r²SCAN gives N<sub>i</sub> in SrCu<sub>2</sub>Ga in R-3m a net cell magnetic moment change ΔM for one added N atom of 0.00 μB. r²SCAN predicts that N<sub>i</sub> in Sc<sub>3</sub>Cu<sub>2</sub>Ga in Fd-3m has a net cell magnetic moment change ΔM for one added N atom of 0.00 μB. r²SCAN gives N<sub>i</sub> in Ca<sub>3</sub>Ga in Pnma a net cell magnetic moment change ΔM for one added N atom of -2.82 μB.